Computed values

When AgInI4 in I-4 is calculated with HSE, the calculated E_gap is 3.0 eV.
When Th2Ni3S2 in P21/c is calculated with r²SCAN, the calculated E_gap is 0.0 eV.